First-principles data

- Ru at the Σ5 (210)[001] symmetric tilt grain boundary in bcc W, substituting on the most open W site, one solute atom per 0.90 nm²: DFT-r2SCAN (remark: this method missed its lab check) E_seg vs. substitutional solute in bulk W (E_seg < 0: segregation favored) -0.63 eV